Computed values

* RbIBr2 (space group R-3m), +2.4% uniaxial strain along [0001], other dimensions held: GLLB-SC conduction-band effective mass 1.01 m_0
* AgBiTe2 (space group R3m): evGW@r2SCAN computed E_g (direct) 1.170 eV [observed: AgBiTe2 (rocksalt (B1), Fm-3m): band gap 0.3 eV]